Simulation summary

At the LDA on r2SCAN+rVV10 geometries level, a vacuum-separated ZrO$_{2}$ (001) slab containing 6 cation planes and constructed from the non-centrosymmetric orthorhombic structure (space group Pca2_1) (c polar, 53 Å² 1×2 cell, 2 × (OH⁻ on the P+ surface, H⁺ on the P− surface), 2 Nd replacing Zr in the outermost cation layer at P−, 1 oxygen vacancy per cell) (remark: the same calculation in r2SCAN+rVV10 missed its lab check; includes a rearrangement of a face with the dopants in the middle) shows an E$_{seg}$ relative to the middle of the film (negative means favorable) of -0.513 eV per Nd.